1. a-SiO2 slab with 4.1 surface OH per nm², reaction O-H* + MoCl5 → O-MoCl4* + HCl at a full inhibitor layer of methanesulfonic acid (bound by MeSO3H + OH* → CH3SO3* + H2O; 3.4 per nm²), less one molecule per cell,, 1.45 nm² surface unit cell: HSE06-D3(BJ)//r²SCAN+rVV10 (remark: not checked against measurements; one patch of a glass that a learned potential made; the slab has a lower form) reaction energy (from the separated reactants to the adsorbed products) 0.60 eV
2. reaction Zn(N(CH3)2)(C2H5)* → Zn(C2H5)* + N(CH3)2* on Mo(110): optB88-vdW//rev-vdW-DF2 (remark: this method puts whole depositions too far uphill) reaction energy (each species adsorbed separately) -0.41 eV